{"formula": "Ti diffusion along the Σ5 (001) twist grain boundary in fcc Ir", "xc": "RPBE", "remark": "the same calculation in r2SCAN missed its lab check", "excess energy of Ti on a substitutional site over the most favorable Ti configuration there [eV]": 0.00, "excess energy of the Ti_Ir–V_Ir defect complex over the most favorable Ti state there [eV]": 1.16, "interstitial or interstitialcy Ti defect energy, with the most stable Ti state there as zero [eV]": 2.31}
{"formula": "amorphous In-Ga-O with In:Ga = 3:1", "case": "O atom (bonded to 2 In and 1 Ga at 1.90 to 2.14 Å), quenched sample no. 8, free of defects", "xc": "HSE06 on r²SCAN geometries", "remark": "such values missed their lab check; a learned potential made the glass", "C_Q (e²qQ/h) of ¹⁷O [MHz]": 4.63}